First-principles data

[r2SCAN+rVV10//rev-vdW-DF2] reaction Ru(EtCp)(dmpd)* + O* → Ru(dmpd)* + cyclo[C(CH2CH3)(O)CHCHCHCH]* on Ru(0001) precovered with 7.5 O per nm², 1.59 nm² cell, dmpd: 2,4-dimethylpentadienyl (remark: the same calculation in rev-vdW-DF2 missed its lab check on clean surfaces' barriers; the path may rise further; only an estimate, as no saddle converged): activation barrier with respect to the separately adsorbed reactants = 2.52 eV
[rev-vdW-DF2] conversion of adsorbed H2O and adsorbed fluorine into adsorbed HF and adsorbed OH on Mo(110) (remark: this method missed its lab check): activation barrier with respect to the separately adsorbed reactants = 0.48 eV
[RPBE//rev-vdW-DF2] conversion of adsorbed CHCHCHCHCHCH and adsorbed oxygen into adsorbed CHCHCHCHCHC and adsorbed OH on Rh(111): activation barrier with respect to the separately adsorbed reactants = 1.49 eV